DFT results

Compound; Symmetry; System; Method; Result
Ti2Au2NiCuZn2; P-4m2; -; hybrid DFT (HSE06); N(E) within ~0.2 eV of E_F 0.476 states/eV per atom
Zr2TiRh3; P4/mmm; -; hybrid DFT (HSE06); N(E) within ~0.2 eV of E_F 0.732 states/eV per atom
MoGaB4; Immm; -; DFT (r2SCAN); "N(E) within ~0.2 eV of E_F 0.367 states/eV per atom; Drude plasma energy ħω_p averaged over directions 5.852 eV; ρ × λ (directional average) 8.615 10⁻¹⁶ Ω m²"
Sr2Ni3P4; P-4m2; lattice parameters set to Ca2Ni3P4 values; DFT (LDA); N(E) within ~0.2 eV of E_F 0.430 states/eV per atom
ZrGe; Cmcm; -; DFT (PBEsol); "N(E) within ~0.2 eV of E_F 0.325 states/eV per atom; Fermi velocity averaged over the Fermi surface 4.365 10⁵ m/s"
EuAgSeF; P4/nmm; [110] axis strained uniaxially by +1%; r²SCAN+SOC; "N(E) within ~0.2 eV of E_F 1.315 states/eV per atom; highest spin magnetic moment among all atomic sites 6.514 Bohr magnetons; maximum on-site orbital magnetic moment (absolute value) 0.176 Bohr magnetons"
Hf2SiP3; P-4m2; -; WC; N(E) within ~0.2 eV of E_F 0.257 states/eV per atom
Sn2Ge4SiC; Fmm2; [001] axis strained uniaxially by +1.6%; r²SCAN+D3(BJ); N(E) within ~0.2 eV of E_F 0.031 states/eV per atom